Task: estimate the MS-B86bl result for the (10-10) surface of LaRuZn (P-62m) (6.0 Å film).
Answer: vacuum work function 2.61 eV

Q: What does DFT-PBEsol give for a (001)-oriented surface of Ti2Ge (titanium germanide) (I4/mmm) (14.3 Å thick film)?
A: The vacuum work function is 3.68 eV.

Q: What does DFT-PBEsol give for a (101)-oriented film of AuCu8 intermetallic (t_film ≈ 10 Å, surface ∥ parent {311}_cubic, outermost Cu → Ag)?
A: The vacuum work function is 4.25 eV.

Task: estimate the hybrid DFT (HSE06) result for a (001)-oriented surface of Mg4CuGa intermetallic (C2/c) (7.2 Å thick film).
Answer: vacuum work function 3.68 eV

Task: estimate the DFT-PBEsol result for a (100)-oriented surface of YCo2Ge2 (yttrium cobalt germanide) (P4/nmm) (4.0 Å thick film).
Answer: vacuum work function 4.22 eV

Task: estimate the DFT-PBEsol result for a (100)-oriented surface of Au3Sn4 intermetallic (C2/m) (3.8 Å thick film).
Answer: vacuum work function 4.52 eV

Task: estimate the DFT-PBEsol result for a (110)-oriented surface of La2PdZn intermetallic (P2_1/m) (10.6 Å thick film).
Answer: vacuum work function 3.83 eV

Task: estimate the hybrid DFT (HSE06) result for a (100)-oriented film of CaLa2Pd intermetallic (film thickness ~11 Å, plane indexed on the ordered lattice, Sr replacing the outermost Ca atoms).
Answer: vacuum work function 2.58 eV

Q: What does MS1 give for a (100)-oriented film of NbNiAs (niobium nickel arsenide) (roughly 9 Å in thickness, outermost As sites occupied by Sb)?
A: The vacuum work function is 4.67 eV.

Task: estimate the hybrid DFT (HSE06) result for the (100) CSi7 surface (C2/m) (3.7 Å thick film) (remark: doubtful).
Answer: vacuum work function 4.82 eV

Q: What does HSE03 give for the (010) surface of FeCo3Ge (Cmcm) (14.1 Å film) (remark: doubtful)?
A: The vacuum work function is 4.03 eV.

Task: estimate the DFT (r2SCAN) result for the (100) surface of Ti2PtSi2 (P4/mbm) (12.4 Å film).
Answer: vacuum work function 3.93 eV